compound  system  theory  remark  change in the cation's energy on relaxing from the neutral's geometry [eV]
gaseous IrCp(vtms)  name: (cyclopentadienyl)(vinyltrimethylsilane)iridium  ωB97M-V//ωB97X-D3(BJ)  -  -0.29
gaseous V(NHMe)4  name: tetrakis(methylamido)vanadium  ωB97M-V//ωB97X-D3(BJ)  -  -0.80
gaseous SeH(NHtBu)  name: (tert-butylamido)hydridoselenium  ωB97M-V//ωB97X-D3(BJ)  the ion is at best metastable  -1.15